Relaxed structures from a DFT study of Co substituting for Ni at the Σ5 (210)[001] symmetric tilt grain boundary in fluorite NiSi2

They can include metastable forms and reference structures, such as a clean host or a free molecule. Learned potentials proposed many of the starting structures, and made any amorphous part.

A periodic cell (CoNi83Si168), relaxed in r2SCAN with the first 42 atoms held:
252
Lattice="10.7722 0 0 5.3861 12.0437 0 0 0 25.7388" pbc="T T T"
Si 12.147 4.046 0.102
Si 4.014 4.057 0.12
Ni 2.696 5.966 0.09
Si 9.455 10.068 0.102
Si 12.093 10.079 0.12
Ni 10.775 11.988 0.09
Si 9.263 4.115 0.163
Si 6.57 10.136 0.163
Si 6.797 3.93 0.279
Si 14.876 9.952 0.279
Ni 10.621 0.058 0.409
Ni 7.928 6.08 0.409
Si 1.195 1.73 1.262
Si 4.316 1.717 1.298
Si 9.155 1.817 1.287
Si 12.395 7.739 1.298
Si 6.462 7.84 1.287
Si 9.274 7.751 1.262
Ni 6.696 1.787 1.36
Ni 4.003 7.809 1.36
Ni 10.716 3.628 1.915
Ni 8.023 9.65 1.915
Ni 5.268 3.761 1.99
Ni 13.347 9.783 1.99
Si 3.988 5.501 23.761
Si 6.817 5.533 23.784
Si 9.336 5.643 23.813
Si 12.13 5.596 23.805
Si 12.068 11.523 23.761
Si 9.437 11.618 23.805
Si 14.896 11.555 23.784
Si 6.643 11.665 23.813
Ni 5.478 3.757 24.126
Ni 10.667 3.772 24.136
Ni 7.974 9.794 24.136
Ni 13.557 9.779 24.126
Si 9.615 1.795 24.716
Si 6.922 7.817 24.716
Si 6.573 1.77 24.83
Si 3.88 7.792 24.83
Si 2.765 2.062 25.245
Si 10.844 8.084 25.245
Si 12.138 5.445 2.308
Si 3.983 5.641 2.292
Si 9.444 11.467 2.306
Si 12.062 11.663 2.29
Si 6.72 5.473 2.424
Si 9.37 5.472 2.36
Si 6.678 11.495 2.358
Si 14.798 11.496 2.424
Ni 2.698 1.21 3.015
Ni 10.777 7.231 3.015
Ni 8.15 1.218 3.223
Ni 5.458 7.24 3.223
Si 6.712 2.993 3.6
Si 12.11 3.009 3.649
Si 14.793 9.016 3.597
Si 4.008 3.03 3.694
Si 9.451 3.017 3.737
Si 6.758 9.039 3.738
Si 9.417 9.03 3.65
Si 12.085 9.052 3.69
Ni 2.654 4.868 4.147
Ni 10.733 10.89 4.143
Ni 8.099 4.838 4.199
Ni 5.408 10.863 4.197
Si 1.382 0.587 4.838
Si 4.021 0.608 4.834
Si 9.459 6.608 4.837
Si 12.099 6.63 4.833
Si 6.725 0.582 4.877
Si 9.461 0.578 4.905
Si 4.034 6.602 4.877
Si 6.768 6.598 4.905
Ni 5.373 2.383 5.49
Ni 10.832 2.38 5.505
Ni 8.139 8.401 5.509
Ni 13.453 8.406 5.483
Si 4.022 4.218 5.992
Si 6.741 4.184 6.001
Si 9.447 4.199 6.012
Si 12.145 4.223 6.004
Si 6.756 10.224 6.009
Si 9.453 10.246 6
Si 12.102 10.241 5.985
Si 14.818 10.208 5.994
Ni 10.786 5.99 6.64
Ni 8.098 12.015 6.644
Ni 5.388 5.963 6.673
Ni 13.464 11.987 6.674
Si 9.443 1.734 7.256
Si 1.375 1.757 7.275
Si 4.057 1.769 7.296
Si 6.733 1.753 7.281
Si 6.751 7.75 7.259
Si 4.041 7.771 7.272
Si 9.451 7.773 7.28
Si 12.135 7.787 7.285
Ni 2.703 3.602 7.78
Ni 8.105 3.569 7.764
Ni 5.409 9.591 7.753
Ni 10.786 9.622 7.77
Si 9.448 5.36 8.437
Si 12.116 5.378 8.443
Si 6.754 11.38 8.43
Si 9.431 11.396 8.443
Si 4.078 5.343 8.5
Si 6.733 5.322 8.477
Si 14.814 11.347 8.467
Si 12.153 11.368 8.499
Ni 10.784 1.099 9.041
Ni 5.403 1.114 9.086
Ni 8.087 7.113 9.058
Ni 13.481 7.135 9.068
Si 6.754 8.937 9.538
Si 6.778 2.929 9.649
Si 9.457 2.928 9.551
Si 1.335 2.97 9.57
Si 4.038 2.967 9.642
Si 4.072 8.956 9.628
Si 9.418 8.985 9.558
Si 12.131 8.996 9.625
Ni 8.08 10.766 10.244
Ni 5.425 4.702 10.266
Ni 10.771 4.761 10.251
Ni 13.508 10.741 10.264
Si 6.725 0.427 10.941
Si 1.27 0.484 10.927
Si 4.088 0.511 10.896
Si 4.026 6.435 10.927
Si 12.171 6.543 10.885
Si 9.525 0.373 10.959
Si 6.831 6.378 10.998
Si 9.346 6.534 10.953
Ni 5.472 8.252 11.249
Ni 10.708 8.301 11.242
Ni 8.196 2.249 11.281
Ni 2.608 2.262 11.262
Si 6.538 10.205 11.832
Si 9.208 4.261 11.864
Si 12.277 4.252 11.958
Si 9.578 10.252 11.957
Si 5.303 3.956 12.374
Si 13.383 9.972 12.368
Ni 5.379 0.035 12.96
Si 9.621 1.908 13.033
Si 4.074 1.955 12.995
Si 6.693 1.977 12.97
Ni 13.461 6.085 12.952
Si 6.817 7.933 13.04
Si 4.016 7.995 12.968
Si 12.143 7.982 12.992
Si 1.267 2.084 13.14
Si 9.443 8.081 13.149
Co 8.193 6.097 13.196
Ni 5.571 11.909 13.24
Si 6.916 4.343 14.081
Si 7.022 10.179 14.149
Si 14.948 10.307 14.131
Ni 12.157 4.243 14.225
Si 3.754 4.302 14.163
Si 9.649 4.263 14.15
Ni 9.451 10.219 14.219
Si 11.849 10.325 14.172
Ni 2.801 2.249 14.849
Ni 8.141 2.41 14.764
Ni 5.412 8.414 14.805
Ni 10.914 8.283 14.877
Si 4.093 0.367 15.152
Si 6.714 0.59 15.168
Si 9.49 0.554 15.207
Si 12.184 6.399 15.165
Si 4.017 6.589 15.181
Si 6.795 6.58 15.208
Si 1.354 0.536 15.279
Si 9.422 6.578 15.26
Ni 5.391 4.81 15.865
Ni 13.458 10.854 15.882
Ni 10.694 4.809 16.076
Ni 8.005 10.818 16.083
Si 1.362 3.031 16.454
Si 4.07 2.994 16.544
Si 6.742 3.013 16.499
Si 9.448 9.044 16.468
Si 14.808 9.045 16.526
Si 9.4 3.006 16.595
Si 6.7 9.022 16.607
Si 12.162 9.024 16.572
Ni 5.419 1.154 17.002
Ni 13.506 7.176 17.021
Ni 10.75 1.181 17.058
Ni 8.058 7.202 17.058
Si 4.067 5.414 17.691
Si 6.697 5.434 17.693
Si 12.118 5.443 17.736
Si 12.134 11.443 17.7
Si 9.432 11.461 17.738
Si 14.777 11.462 17.705
Si 9.391 5.445 17.765
Si 6.697 11.465 17.766
Ni 2.705 3.644 18.341
Ni 8.018 3.641 18.362
Ni 5.324 9.666 18.374
Ni 10.786 9.663 18.356
Si 4.054 1.807 18.845
Si 1.339 1.839 18.854
Si 6.701 1.801 18.859
Si 9.402 1.822 18.869
Si 4.015 7.819 18.873
Si 6.71 7.841 18.873
Si 12.134 7.824 18.858
Si 9.416 7.857 18.858
Ni 8.058 0.033 19.508
Ni 2.695 0.06 19.534
Ni 5.371 6.05 19.506
Ni 10.772 6.079 19.539
Si 6.706 4.265 20.134
Si 9.408 4.289 20.111
Si 12.121 4.271 20.139
Si 6.718 10.313 20.116
Si 9.426 10.294 20.144
Si 14.781 10.29 20.139
Si 4.019 4.255 20.153
Si 12.1 10.277 20.162
Ni 5.37 2.421 20.636
Ni 10.748 2.454 20.619
Ni 13.451 8.443 20.642
Ni 8.054 8.476 20.622
Si 6.725 0.646 21.307
Si 1.349 0.702 21.33
Si 9.402 0.664 21.295
Si 4.035 6.665 21.306
Si 6.71 6.683 21.295
Si 9.427 6.722 21.332
Si 4.005 0.676 21.364
Si 12.084 6.697 21.366
Ni 2.677 4.904 21.947
Ni 8.073 4.925 21.9
Ni 5.379 10.95 21.901
Ni 10.755 10.926 21.949
Si 6.741 3.057 22.422
Si 9.398 3.098 22.407
Si 6.704 9.12 22.408
Si 14.824 9.079 22.426
Si 4.041 3.051 22.506
Si 12.078 3.087 22.505
Si 9.385 9.109 22.506
Si 12.119 9.073 22.51
Ni 2.654 1.31 23.134
Ni 8.07 1.269 23.109
Ni 5.378 7.29 23.109
Ni 10.733 7.332 23.135

A slab (CoNi83Si168), relaxed in r2SCAN with the first 42 atoms held:
252
Lattice="10.7722 0 0 5.3861 12.0437 0 0 0 38.74" pbc="T T F"
Si 4.012 5.509 17.195
Si 6.872 5.541 17.186
Si 9.374 5.605 17.165
Si 12.158 5.59 17.237
Si 12.091 11.531 17.195
Si 6.681 11.626 17.165
Si 9.465 11.612 17.237
Si 14.951 11.562 17.186
Ni 5.518 3.776 17.561
Ni 10.69 3.77 17.592
Ni 7.997 9.792 17.592
Ni 13.597 9.798 17.561
Si 9.658 1.778 18.172
Si 6.965 7.8 18.172
Si 6.601 1.78 18.279
Si 3.908 7.803 18.279
Si 2.777 2.06 18.673
Si 10.856 8.082 18.673
Si 12.164 4.05 19.293
Si 4.039 4.059 19.288
Ni 2.717 5.968 19.281
Si 9.471 10.072 19.293
Si 12.118 10.081 19.288
Ni 10.796 11.989 19.281
Si 9.286 4.133 19.361
Si 6.593 10.155 19.361
Si 6.804 3.947 19.474
Si 14.883 9.969 19.474
Ni 10.624 0.05 19.753
Ni 7.931 6.073 19.753
Si 1.223 1.742 20.458
Si 4.324 1.721 20.476
Ni 6.716 1.801 20.549
Si 9.167 1.834 20.487
Si 12.403 7.743 20.476
Ni 4.023 7.823 20.549
Si 9.302 7.764 20.458
Si 6.474 7.856 20.487
Ni 10.736 3.636 21.116
Ni 8.043 9.658 21.116
Ni 5.267 3.76 21.173
Ni 13.346 9.782 21.173
Si 9.517 1.739 6.507
Si 6.824 7.761 6.507
Si 1.12 2.017 6.763
Si 9.199 8.041 6.764
Ni 8.137 5.954 7.135
Ni 5.444 11.975 7.135
Si 9.698 4.136 7.477
Si 6.622 4.196 7.548
Si 7.005 10.158 7.477
Si 14.701 10.218 7.547
Si 4.098 4.178 7.63
Si 12.176 10.2 7.63
Ni 12.176 4.111 7.699
Ni 9.484 10.134 7.7
Ni 8.035 2.37 8.142
Ni 5.342 8.392 8.142
Ni 2.886 2.253 8.203
Ni 10.965 8.274 8.203
Si 12.218 6.391 8.55
Si 4.139 0.369 8.55
Si 6.696 0.511 8.59
Si 4.003 6.533 8.589
Si 1.44 0.54 8.797
Si 9.408 0.557 8.764
Si 6.715 6.579 8.764
Si 9.519 6.562 8.797
Ni 5.393 4.84 9.512
Ni 10.761 4.781 9.515
Ni 8.068 10.803 9.515
Ni 13.472 10.861 9.512
Si 1.408 3.006 9.841
Si 9.488 9.028 9.842
Si 6.737 3.007 9.899
Si 9.411 2.984 9.893
Si 4.044 9.029 9.899
Si 6.718 9.005 9.893
Si 4.093 2.992 9.951
Si 12.172 9.013 9.952
Ni 5.422 1.169 10.506
Ni 13.501 7.19 10.506
Ni 10.791 1.21 10.558
Ni 8.098 7.232 10.558
Si 4.043 5.434 11.184
Si 6.76 5.442 11.184
Si 9.428 5.427 11.174
Si 12.16 5.429 11.154
Si 6.735 11.448 11.174
Si 9.467 11.451 11.154
Si 12.123 11.456 11.184
Si 14.839 11.464 11.184
Ni 8.084 3.612 11.747
Ni 5.391 9.634 11.747
Ni 2.722 3.621 11.784
Ni 10.801 9.643 11.784
Si 1.361 1.84 12.322
Si 4.071 1.803 12.291
Si 6.747 1.801 12.296
Si 9.442 1.827 12.322
Si 4.054 7.823 12.295
Si 6.749 7.849 12.322
Si 12.15 7.824 12.291
Si 9.441 7.862 12.322
Ni 2.719 0.042 12.957
Ni 8.092 0.036 12.977
Ni 5.399 6.058 12.977
Ni 10.798 6.064 12.957
Si 6.737 4.249 13.523
Si 9.454 4.261 13.517
Si 6.761 10.282 13.517
Si 14.816 10.271 13.523
Si 4.057 4.248 13.581
Si 12.136 4.256 13.565
Si 9.443 10.278 13.565
Si 12.136 10.27 13.581
Ni 5.409 2.419 14.076
Ni 10.776 2.452 14.102
Ni 13.489 8.441 14.076
Ni 8.083 8.474 14.102
Si 1.378 0.691 14.747
Si 9.429 0.666 14.745
Si 6.736 6.688 14.745
Si 9.457 6.713 14.747
Si 6.756 0.647 14.755
Si 4.039 0.673 14.777
Si 4.063 6.669 14.755
Si 12.118 6.694 14.777
Ni 8.097 4.904 15.271
Ni 5.404 10.926 15.271
Ni 2.702 4.898 15.369
Ni 10.781 10.92 15.369
Si 4.079 3.054 15.94
Si 6.773 3.056 15.856
Si 9.421 3.098 15.859
Si 4.079 9.078 15.856
Si 6.728 9.12 15.859
Si 12.159 9.076 15.94
Si 12.105 3.088 15.955
Si 9.412 9.11 15.955
Ni 2.688 1.305 16.555
Ni 8.096 1.273 16.565
Ni 5.402 7.295 16.565
Ni 10.767 7.327 16.555
Si 12.156 5.449 21.505
Si 4.003 5.647 21.489
Si 9.464 11.471 21.507
Si 12.08 11.668 21.488
Si 9.384 5.471 21.586
Si 6.691 11.493 21.586
Si 6.712 5.463 21.667
Si 14.791 11.485 21.666
Ni 2.717 1.215 22.196
Ni 10.794 7.238 22.198
Ni 8.155 1.227 22.424
Ni 5.464 7.251 22.42
Si 1.357 3.011 22.841
Si 6.721 3.005 22.784
Si 9.434 9.034 22.844
Si 14.801 9.026 22.783
Si 4.016 3.034 22.878
Si 9.461 3.026 22.932
Si 6.77 9.047 22.934
Si 12.095 9.056 22.877
Ni 8.105 4.831 23.442
Ni 2.671 4.868 23.36
Ni 5.412 10.852 23.442
Ni 10.751 10.89 23.365
Si 1.389 0.595 24.016
Si 4.039 0.622 24.008
Si 9.466 6.618 24.018
Si 12.119 6.642 24.008
Si 6.736 0.594 24.081
Si 9.472 0.589 24.108
Si 4.042 6.615 24.074
Si 6.78 6.615 24.105
Ni 5.386 2.397 24.643
Ni 13.466 8.417 24.643
Ni 10.848 2.384 24.683
Ni 8.155 8.411 24.693
Si 4.048 4.217 25.198
Si 6.738 4.185 25.238
Si 9.463 4.19 25.24
Si 12.156 4.218 25.214
Si 6.767 10.213 25.244
Si 9.466 10.242 25.22
Si 12.13 10.237 25.194
Si 14.819 10.203 25.234
Ni 10.804 6.003 25.789
Ni 8.11 12.027 25.79
Ni 5.389 5.984 25.855
Ni 13.475 12.002 25.868
Si 4.073 1.774 26.448
Si 12.15 7.792 26.445
Si 1.39 1.757 26.464
Si 6.739 1.782 26.461
Si 9.446 1.758 26.452
Si 4.045 7.795 26.463
Si 6.747 7.773 26.456
Si 9.479 7.781 26.465
Ni 2.735 3.575 26.989
Ni 8.102 3.552 27.006
Ni 5.402 9.576 27.012
Ni 10.826 9.601 26.998
Si 9.418 5.385 27.586
Si 12.171 5.388 27.582
Si 6.73 11.406 27.587
Si 9.472 11.409 27.579
Si 6.738 5.341 27.678
Si 4.074 5.358 27.682
Si 12.149 11.385 27.676
Si 14.829 11.364 27.679
Ni 10.786 1.125 28.193
Ni 5.412 1.154 28.216
Ni 8.098 7.151 28.188
Ni 13.484 7.189 28.22
Si 1.343 2.944 28.8
Si 9.417 8.965 28.799
Si 9.447 2.916 28.853
Si 4.063 2.961 28.875
Si 6.759 8.935 28.856
Si 12.13 8.973 28.887
Si 6.756 2.992 28.976
Si 4.076 8.986 28.971
Ni 10.786 4.756 29.216
Ni 8.095 10.78 29.221
Co 5.382 4.754 29.373
Ni 13.481 10.771 29.412
Si 3.986 0.505 29.988
Si 6.826 0.546 30.014
Si 4.141 6.532 30.021
Si 12.064 6.517 29.995
Si 9.499 0.497 30.109
Si 6.775 6.483 30.079
Si 1.243 0.389 30.21
Si 9.315 6.411 30.196
Ni 2.585 2.264 30.55
Ni 10.66 8.281 30.546
Ni 8.2 2.327 30.635
Ni 5.507 8.346 30.632
Si 4.077 4.072 31.208
Si 9.599 4.106 31.172
Si 12.047 4.121 31.155
Si 6.906 10.121 31.177
Si 9.355 10.145 31.157
Si 12.123 10.071 31.254
Ni 2.693 5.907 31.631
Ni 10.78 11.936 31.619
Si 6.537 1.866 32.084
Si 3.841 7.884 32.065
Si 4.167 1.8 32.218
Si 12.24 7.81 32.235

A slab (CoNi83Si168), relaxed in r2SCAN with the first 42 atoms held:
252
Lattice="10.7722 0 0 5.3861 12.0437 0 0 0 38.74" pbc="T T F"
Si 4.012 5.509 17.195
Si 6.872 5.541 17.186
Si 9.374 5.605 17.165
Si 12.158 5.59 17.237
Si 12.091 11.531 17.195
Si 6.681 11.626 17.165
Si 9.465 11.612 17.237
Si 14.951 11.562 17.186
Ni 5.518 3.776 17.561
Ni 10.69 3.77 17.592
Ni 7.997 9.792 17.592
Ni 13.597 9.798 17.561
Si 9.658 1.778 18.172
Si 6.965 7.8 18.172
Si 6.601 1.78 18.279
Si 3.908 7.803 18.279
Si 2.777 2.06 18.673
Si 10.856 8.082 18.673
Si 12.164 4.05 19.293
Si 4.039 4.059 19.288
Ni 2.717 5.968 19.281
Si 9.471 10.072 19.293
Si 12.118 10.081 19.288
Ni 10.796 11.989 19.281
Si 9.286 4.133 19.361
Si 6.593 10.155 19.361
Si 6.804 3.947 19.474
Si 14.883 9.969 19.474
Ni 10.624 0.05 19.753
Ni 7.931 6.073 19.753
Si 1.223 1.742 20.458
Si 4.324 1.721 20.476
Ni 6.716 1.801 20.549
Si 9.167 1.834 20.487
Si 12.403 7.743 20.476
Ni 4.023 7.823 20.549
Si 9.302 7.764 20.458
Si 6.474 7.856 20.487
Ni 10.736 3.636 21.116
Ni 8.043 9.658 21.116
Ni 5.267 3.76 21.173
Ni 13.346 9.782 21.173
Si 9.518 1.74 6.508
Si 6.822 7.76 6.507
Si 1.122 2.015 6.761
Si 9.198 8.04 6.763
Ni 8.137 5.954 7.137
Ni 5.444 11.975 7.137
Si 9.695 4.138 7.479
Si 6.624 4.197 7.548
Si 7.003 10.159 7.479
Si 14.702 10.218 7.548
Si 4.1 4.178 7.629
Si 12.178 10.2 7.63
Ni 12.166 4.108 7.696
Ni 9.476 10.132 7.697
Ni 8.036 2.371 8.143
Ni 5.342 8.393 8.143
Ni 2.886 2.256 8.201
Ni 10.965 8.277 8.202
Si 4.139 0.371 8.549
Si 12.218 6.392 8.549
Si 6.696 0.511 8.588
Si 4.003 6.533 8.588
Si 1.441 0.542 8.798
Si 9.407 0.558 8.764
Si 6.714 6.58 8.765
Si 9.52 6.564 8.798
Ni 5.393 4.84 9.513
Ni 10.761 4.783 9.516
Ni 8.069 10.805 9.516
Ni 13.472 10.862 9.512
Si 1.408 3.007 9.841
Si 9.488 9.029 9.841
Si 6.737 3.007 9.9
Si 9.411 2.985 9.894
Si 4.044 9.029 9.899
Si 6.718 9.007 9.894
Si 4.093 2.992 9.951
Si 12.172 9.014 9.951
Ni 5.422 1.169 10.507
Ni 13.502 7.191 10.506
Ni 10.792 1.211 10.558
Ni 8.099 7.233 10.557
Si 4.044 5.434 11.184
Si 6.76 5.443 11.184
Si 9.427 5.428 11.175
Si 12.16 5.43 11.155
Si 6.734 11.449 11.175
Si 9.467 11.452 11.155
Si 12.123 11.456 11.184
Si 14.839 11.465 11.184
Ni 8.085 3.613 11.748
Ni 5.391 9.635 11.747
Ni 2.723 3.621 11.784
Ni 10.802 9.643 11.784
Si 1.362 1.84 12.321
Si 4.071 1.803 12.291
Si 6.748 1.801 12.296
Si 9.442 1.827 12.322
Si 4.055 7.823 12.295
Si 6.749 7.849 12.322
Si 12.15 7.825 12.29
Si 9.441 7.862 12.321
Ni 2.719 0.043 12.957
Ni 8.092 0.036 12.977
Ni 5.399 6.058 12.977
Ni 10.799 6.064 12.957
Si 6.737 4.249 13.523
Si 9.454 4.261 13.517
Si 6.761 10.283 13.517
Si 14.816 10.271 13.523
Si 4.057 4.248 13.581
Si 12.136 4.256 13.565
Si 9.443 10.278 13.565
Si 12.136 10.27 13.581
Ni 5.41 2.419 14.076
Ni 10.777 2.452 14.102
Ni 13.489 8.441 14.076
Ni 8.084 8.474 14.102
Si 1.378 0.691 14.747
Si 9.429 0.666 14.745
Si 6.736 6.688 14.745
Si 9.457 6.713 14.747
Si 6.757 0.647 14.755
Si 4.039 0.673 14.777
Si 4.063 6.669 14.755
Si 12.118 6.694 14.777
Ni 8.097 4.904 15.271
Ni 5.404 10.926 15.271
Ni 2.702 4.898 15.369
Ni 10.781 10.92 15.369
Si 4.079 3.054 15.94
Si 6.773 3.056 15.856
Si 9.422 3.098 15.859
Si 4.08 9.078 15.856
Si 6.729 9.12 15.859
Si 12.159 9.076 15.94
Si 12.105 3.088 15.955
Si 9.412 9.11 15.955
Ni 2.688 1.305 16.555
Ni 8.096 1.273 16.565
Ni 5.403 7.295 16.565
Ni 10.767 7.327 16.555
Si 12.156 5.448 21.507
Si 4.003 5.647 21.488
Si 9.463 11.47 21.508
Si 12.082 11.669 21.488
Si 9.384 5.471 21.585
Si 6.69 11.493 21.585
Si 6.712 5.464 21.666
Si 14.791 11.486 21.666
Ni 2.714 1.214 22.195
Ni 10.795 7.238 22.193
Ni 8.159 1.229 22.425
Ni 5.464 7.251 22.425
Si 1.355 3.011 22.845
Si 6.723 3.005 22.782
Si 9.435 9.032 22.842
Si 14.802 9.027 22.783
Si 4.014 3.032 22.875
Si 9.464 3.027 22.937
Si 6.77 9.049 22.933
Si 12.094 9.053 22.876
Ni 8.105 4.832 23.441
Ni 2.672 4.866 23.362
Ni 5.412 10.855 23.442
Ni 10.751 10.888 23.364
Si 1.389 0.598 24.018
Si 4.037 0.619 24.004
Si 9.468 6.619 24.014
Si 12.119 6.642 24.004
Si 6.737 0.59 24.077
Si 9.474 0.594 24.112
Si 4.041 6.613 24.078
Si 6.781 6.613 24.11
Ni 5.386 2.391 24.636
Ni 13.465 8.417 24.642
Ni 10.852 2.39 24.693
Ni 8.158 8.412 24.689
Si 4.051 4.212 25.191
Si 6.735 4.18 25.227
Si 9.461 4.195 25.246
Si 12.162 4.221 25.228
Si 6.769 10.216 25.241
Si 9.469 10.239 25.222
Si 12.128 10.234 25.196
Si 14.816 10.205 25.231
Ni 10.805 6.008 25.782
Ni 8.113 12.028 25.789
Ni 5.39 5.978 25.866
Ni 13.47 12.002 25.867
Si 4.076 1.77 26.444
Si 6.745 7.781 26.446
Si 12.153 7.784 26.449
Si 1.397 1.762 26.474
Si 6.734 1.777 26.454
Si 9.442 1.76 26.456
Si 4.046 7.8 26.456
Si 9.476 7.775 26.465
Ni 2.757 3.576 26.998
Ni 8.086 3.551 27.001
Ni 5.401 9.578 27.004
Ni 10.827 9.597 27.005
Si 9.436 5.377 27.599
Si 12.15 5.38 27.597
Si 6.73 11.405 27.583
Si 9.472 11.409 27.58
Si 6.752 5.341 27.674
Si 4.064 5.365 27.679
Si 12.149 11.384 27.678
Si 14.827 11.363 27.675
Ni 10.785 1.119 28.19
Ni 5.412 1.16 28.22
Ni 8.084 7.15 28.178
Ni 13.496 7.187 28.219
Si 12.093 2.967 28.802
Si 6.756 8.938 28.847
Si 9.415 8.954 28.803
Si 4.049 2.947 28.885
Si 9.461 2.936 28.851
Si 12.133 8.961 28.892
Si 6.778 2.969 28.96
Si 4.081 8.992 28.962
Co 10.782 4.756 29.219
Ni 8.094 10.774 29.217
Ni 5.406 4.743 29.409
Ni 13.482 10.767 29.411
Si 3.99 0.488 29.995
Si 6.822 0.528 30.023
Si 12.039 6.497 29.979
Si 4.138 6.551 30.018
Si 9.5 0.502 30.1
Si 6.824 6.51 30.106
Si 1.239 0.389 30.202
Si 9.347 6.405 30.154
Ni 2.585 2.249 30.541
Ni 8.192 2.319 30.629
Ni 5.508 8.343 30.626
Ni 10.66 8.292 30.553
Si 12.049 4.119 31.135
Si 4.035 4.044 31.244
Si 9.612 4.08 31.157
Si 6.902 10.125 31.171
Si 9.349 10.145 31.158
Si 12.133 10.066 31.254
Ni 2.699 5.911 31.616
Ni 10.781 11.926 31.632
Si 6.53 1.873 32.075
Si 3.83 7.906 32.063
Si 4.156 1.779 32.231
Si 12.229 7.783 32.217
